{"formula": "InP", "sg": "F-43m", "case": "Si on In's site at the P core of the perfect 60° dislocation, Burgers vector 1/2⟨110⟩, line along ⟨110⟩, glide plane (111), core structure: glide set, with a 5/7 ring and a single period, one defect per 16.7 Å of line", "xc": "HSE06 on r²SCAN geometries", "remark": "the same calculation in r2SCAN missed its lab check in Si; includes the potential of a charged line, which depends on the cell", "defect–dislocation binding energy at EF = EV + 0.81 eV, positive for attraction [eV]": 0.86, "defect–dislocation binding energy at EF = EV + 1.2 eV, positive for attraction [eV]": 0.86}
{"formula": "SiC", "sg": "P63mc", "case": "Sc substituting for Si at the Si core of an intrinsic (vacancy-type) Frank partial, 4H polytype, Burgers vector 1/4[0001], line along ⟨11-20⟩, fault plane (0001), lowest core structure found, one defect per 12.3 Å of line", "xc": "r2SCAN", "remark": "this method missed its lab check in Si; the clean core has a lower form, which was corrected for", "defect–dislocation binding energy at EF = EV + 0.57 eV, positive for attraction [eV]": 3.34, "defect–dislocation binding energy at EF = EV + 1.74 eV, positive for attraction [eV]": 2.13}
{"formula": "Si", "sg": "Fd-3m", "case": "substitutional Ru on the Si site at a perfect 60° dislocation, Burgers vector 1/2⟨110⟩, line along ⟨110⟩, glide plane (111), core structure: glide set, with a 5/7 ring and its core atoms paired along the line, one defect per 15.4 Å of line", "xc": "dielectric-dependent r²SCAN hybrid on r²SCAN geometries", "remark": "the same calculation in r2SCAN missed its lab check", "defect–dislocation binding energy for q = 0, positive for attraction [eV]": 0.69}